First-principles data

diamond cubic silicon in Fd-3m, #227, Te–C complex (Te<sub>Si</sub>–C<sub>i</sub>), charge +2, C1 symmetry, local vibrational mode: the 3rd highest of 5, mostly of atoms other than the defect's C; DFT (r2SCAN); harmonic wavenumber 554 cm-1; harmonic wavenumber (64-site cell, one k-point) 562 cm-1; harmonic wavenumber (¹³C in place of ¹²C at the defect's C) 552 cm-1